DFT results

Q: What does r²SCAN give for Sn (Cmcm)?
A: The G_VRH is 20.27 GPa, the Hill-averaged Young's modulus is 51.49 GPa, the Poisson's ratio (Voigt–Reuss–Hill average) is 0.270, the Vickers hardness HV from an empirical formula is 3.061 GPa, the aggregate compressional wave velocity VP is 3.527 km/s and the S-wave velocity of the polycrystalline material is 1.980 km/s.
When Sn (I41/amd) is measured, the Young's modulus is 44.3 GPa (tensile), the Poisson's ratio is 0.34 (polycrystal, rolled) and the transverse speed of sound is 1.67 km/s (298 K). When Sn (phase not stated) is measured, the Knoop hardness is 7.1 kgf/mm², or 0.0696 GPa (polycrystal, 100 g load) and the longitudinal speed of sound is 3.32 km/s (plate (bulk) velocity). When Sn (β, I41/amd) is measured, the shear modulus is 18.4 GPa (293 K).

Q: What does PBEsol give for a (110)-oriented Ni3Pd2PtFe4 surface (P4mm, No. 99) (5.5 Å thick layer)?
A: The surface formation energy is 2.33 J m-2.

Q: What does PBEsol give for Sc6SbSe5 (C2/m, No. 12)?
A: The lowest zone-center optical phonon frequency (negative if imaginary) is 73.22 1/cm.

Q: What does HSE06 give for a neutral P vacancy (V_P) in Ga2In3P2Sb3 (C2, No. 5) (30-atom supercell, referenced to the pure elements) (remark: doubtful: it includes the strain energy of another functional's geometry)?
A: The ΔEf is 2.92 eV.